Calculated properties

[hybrid DFT (HSE06)] VPSe (Immm): maximum local spin moment = 1.091 Bohr magnetons